Calculated properties

When AgCu3Al2 (space group Cmmm) is calculated with EAM (force field) (remark: doubtful: it relaxed to a cell whose proportions differ from the given one's by over 8%), the compression modulus is 115 GPa. When L12 Ni3Ge (space group Pm-3m, no. 221) is calculated with PBEsol, the DOS near EF (about ±0.2 eV) is 0.590 states/eV per atom and the mean carrier speed at the Fermi energy is 1.449 10⁵ m/s. We ran rVV10 on Bi4SeTe5 (space group R-3m, no. 166) and found that its V/N is 35 Å3/atom. When ZrSn2S4Se2 (space group P3m1, no. 156) (at 2 GPa) is calculated with r2SCAN+D3(BJ), the lowest optical phonon frequency at Γ (imaginary shown as negative) is 28.31 cm-1. We ran DSH on tetragonal BaWO4 (-3% biaxial strain in the (001) plane, other dimensions held) and found that its computed band gap is 8.0 eV. We ran PBEsol+DMFT on FeC2N2S2 (space group C2/m) (+0.75% uniaxial strain along [100]) (remark: not the ground state) and found that its maximum PM-phase persistent d-shell moment is 3.764 μ_B and its instantaneous d-shell moment (maximum over sites) is 3.806 μ_B. We ran r²SCAN on MgYIr2In2 (space group P-3m1, no. 164) (remark: without LO-TO splitting) and found that its top zone-centre optical mode is 253 cm-1. We ran BLYP on Zr4S7Te (space group R3m, no. 160) and found that its harmonic average of the effective mass of holes over crystal directions is 0.665 mₑ.